[BEEF-vdW] VFeNi2 (space group P4/mmm), (001) biaxial strain, ε = -0.5% (remark: doubtful): volume = 11.4 Å³/atom